## dried amorphous SiO2, with strained, exposed Si and 1.4 free OH per nm², reaction O-H* + Ge2H6 → O-GeH3* + GeH4, 1.45 nm² cell
rev-vdW-DF2//r²SCAN+rVV10 results
remark: not checked against measurements; one patch of a glass that a learned potential made; the slab has a lower form
reaction energy from the separated reactants to the adsorbed products: -0.26 eV
ΔE_rxn (separated reactants → separated products): -0.03 eV
desorption energy of the gaseous by-product: 0.23 eV

## a free-standing (100) film of 4 cation layers cut from polar orthorhombic (Pca21) HfO2, polar axis c, with 2 × (O replaced by 2 F) on each face per 25 Å² cell
r²SCAN on r²SCAN+rVV10 geometries results
remark: not checked against measurements
surface energy (mean of both faces, relative to the crystal and free HF and H2O at 0 K): -1.2 J/m^2
excess energy over the bulk monoclinic (P21/c) polymorph and free HF and H2O molecules at 0 K: -424.2 meV per cation
polymorph energy of the bulk from which the slab was cut, measured from the monoclinic (P21/c) bulk: 61.7 meV per cation
E_sub per substitution of 2 F for one O on the pristine slab, using HF and producing H2O (negative when energetically favoured): -2.279 eV
abs(E_vac(top face) − E_vac(bottom face)): 0.00 eV

## elementary step SiI3CH3* + * → CH3* + SiI3* on Si-terminated Mo3Si(110)
r²SCAN+rVV10//rev-vdW-DF2 results
remark: the same calculation in rev-vdW-DF2 missed its lab check
ETS − EIS, with the adsorbed reactant as initial state: 1.85 eV
ETS − E(gas-phase reactant): -0.24 eV

## attack by H3PO4(aq) on the SiON model cluster Si(OSiH3)2(NH2)-NHSiH3 with rupture of the Si–N bond, 3 additional explicit H₂O, etchant at 1 mol L⁻¹, associative reaction path
r²SCAN-D4/SMD//B3LYP-D4 results
remark: this method missed its lab check; probably overstates the barrier, as another protonated group would leave first; ωB97M-V's Si-N barriers are far below those from measured etch rates
effective activation Gibbs energy at 25 °C (maximum rise above the lowest preceding minimum, reactants included): 20.4 kJ/mol
lg(k/s⁻¹) per bond from Eyring theory at 25 °C and c(etchant) = 1 mol/L: 9.2

## Ir(111) surface with a 1/4 ML (2×2) oxygen overlayer in fcc hollow sites, intact adsorbed HCOOH, at a coverage of 0.98/nm²
r²SCAN on r²SCAN+rVV10 geometries results
work function of the adsorbate-covered surface: 5.05 eV

## tantalum aluminum carbide Ta2AlC (space group P63/mmc, hexagonal), vacancy-mediated migration of W, occupying the Al lattice site, associated with a missing Al atom
optB86b-vdW on r²SCAN geometries results
remark: not checked against measurements
Eb(solute–vacancy), with Eb > 0 for attraction: 0.01 eV

## a perfect crystal of fcc Cu, pulled normal to (113) at 0 K with the lateral lattice held and no shear, in its smallest cell, which allows no slip
r²SCAN results
mean lateral stress (at the highest normal stress, tension positive): 15.7 GPa

## GaN(0001) with adsorbed H, reaction GaCl(g) + H* → GaHCl* (insertion in a surface bond) at a surface Ga atom, H-covered to 0.75 monolayer, 1.05 nm² periodic surface cell
r²SCAN+rVV10 results
remark: not checked against measurements
Ea (relative to the adsorbed state): 1.88 eV
transition-state energy relative to the separated reactants: 0.03 eV
reverse barrier height Eb,rev: 1.90 eV

## gallium arsenide GaAs (space group F-43m, cubic), [221] tensile deformation with full transverse and shear relaxation
r²SCAN results
volume strain εV in tension at ε = 1%: 0.6 %
volume strain εV in tension at ε = 2.5%: 1.5 %
volume strain εV in tension at ε = 5%: 3.1 %
volume strain εV in tension at ε = 7.5%: 4.6 %
volume strain εV in tension at ε = 10%: 6.2 %
volume strain εV in tension at ε = 12.5%: 7.8 %

## free pair of neutral tungsten and bismuth atoms, lowest electronic state found, relative to the separated-atom limit
scalar-relativistic CCSD(T) results
remark: not checked against measurements; lacks spin-orbit coupling, which matters here
pair potential V(r) at r = 1.2 Å: 152.9 eV
pair potential V(r) at r = 1.3 Å: 101.7 eV
pair potential V(r) at r = 1.4 Å: 67.56 eV
pair potential V(r) at r = 1.6 Å: 29.31 eV
pair potential V(r) at r = 1.8 Å: 11.09 eV
pair potential V(r) at r = 2 Å: 2.632 eV

## otherwise bare Si(001)-(2×1) with one Sn atom immediately beneath the site, reaction Cl* + H* → HCl(g) (recombinative desorption) at the two atoms of one dimer (Si-Cl and Si-H), cell cross-section 2.36 nm² parallel to the surface
transition-state theory on RPBE//r²SCAN+rVV10 results
remark: r2SCAN+rVV10 missed its lab check on barriers; the products lie above the transition state; the saddle may be that of another motion
log10 of the rate constant in s⁻¹ at 400 °C: -2.9
log10 of the rate constant in s⁻¹ at 600 °C: 1.2
log10 of the rate constant in s⁻¹ at 800 °C: 3.7
log10 of the rate constant in s⁻¹ at 1000 °C: 5.4

## gaseous HfMe(NMe2)2, name: bis(dimethylamido)(methyl)hafnium
ωB97M-V//ωB97X-D3(BJ) results
weight of Hf-centered 5d orbitals in the vertical-ionization hole orbital: 63 %
weight of Hf-centered 6s orbitals in the vertical-ionization hole orbital: 30 %
proportion of the orbital vacated on vertical ionisation lying outside the occupied shells of the free atoms: 4 %
RMS radius of the orbital vacated by vertical ionization: 1.7 angstrom